{"compound": "TaAl3", "space_group": "I4/mmm, tetragonal", "system": "D0₂₂ lattice at a fixed pressure of 4 GPa, sheared on the (001) plane along [010], other stress components relaxed, stress and strain referenced to the compressed state", "method": "r2SCAN meta-GGA", "strain enthalpy (at 21% shear strain) [meV/atom]": 225.6}
{"compound": "WC", "space_group": "P-6m2, hexagonal", "system": "WC prototype, tensile loading in the [0001] direction at fixed hydrostatic pressure P = 8 GPa, other stresses relaxed, stress and strain referenced to equilibrium at P", "method": "r2SCAN meta-GGA", "remark": "past the first instability in r2SCAN", "strain enthalpy (at 30% tensile strain) [meV/atom]": 1543.9, "strain enthalpy (at 32.5% tensile strain) [meV/atom]": 1714.4, "strain enthalpy (at 35% tensile strain) [meV/atom]": 1879.9}
{"compound": "CoAl", "space_group": "Pm-3m", "system": "under a constant hydrostatic tension of 2 GPa, in tension along [111], other stresses relaxed, stress and strain counted from the hydrostatic state", "method": "r2SCAN meta-GGA", "remark": "run without spin, though a magnetic state lies lower at the highest stress", "strain enthalpy (at 15% tensile strain) [meV/atom]": 187.5, "strain enthalpy (at 17.5% tensile strain) [meV/atom]": 237.2, "strain enthalpy (at 20% tensile strain) [meV/atom]": 288.4, "strain enthalpy (at 22.5% tensile strain) [meV/atom]": 340.2, "strain enthalpy (at 25% tensile strain) [meV/atom]": 392.1, "strain enthalpy (at 27.5% tensile strain) [meV/atom]": 443.6}
{"compound": "RuSi", "space_group": "Pm-3m, cubic", "system": "uniaxial tension along [111] superimposed on a constant hydrostatic pressure of 8 GPa, other stress components relaxed, stress and strain relative to the hydrostatic state", "method": "r2SCAN meta-GGA", "remark": "past the first instability in r2SCAN", "strain enthalpy (at 25% tensile strain) [meV/atom]": 326.7, "strain enthalpy (at 27.5% tensile strain) [meV/atom]": 368.1, "strain enthalpy (at 30% tensile strain) [meV/atom]": 408.8, "strain enthalpy (at 32.5% tensile strain) [meV/atom]": 448.4}